Computed values

Q: What does HSE06@PBE give for LiCaSnNbO$_{6}$ (space group F-43m, No. 216)?
A: The theoretical E$_{g}$^dir is 5.556 eV.